We ran ωB97M-V with measured sublimation enthalpies and rev-vdW-DF2's formation energy of the solid on the reaction Cu(P(CH3)3)(acac)(g) + 3 Al(C2H5)3(g) → CuAl2(s) + Al(C2H5)2(acac)(g) + P(CH3)3(g) + 7/2 C2H4(g) + 7/2 C2H6(g) (acac: acetylacetonate) (remark: this method missed its lab check) and found that its 298 K reaction enthalpy is -2.23 eV.

When an As–As bonded As dangling bond with two further Ga back-bonds, close to the Al2O3-on-As-terminated GaAs(001) interface (1.2 Å into the GaAs from interface 1, the upper As-terminated (001) face of GaAs against Al2O3, total charge -1, reaction: As-H + H in a bond of the channel → bare As + H2) is calculated with HISS + transition-state theory with a kT/h prefactor (remark: one path at one site in one model; the bonds that change differ from those named; more than one step, with one saddle converged; not checked against measurements), the log10(k_forward [s⁻¹]), ZPE included, at 125 °C is -5.7, the log10(k_forward [s⁻¹]), ZPE included, at 400 °C is 2.1, the zero-point-corrected log10 of the reverse reaction rate in s⁻¹ at 125 °C is -2.9 and the zero-point-corrected log10 of the reverse reaction rate in s⁻¹ at 400 °C is 3.8.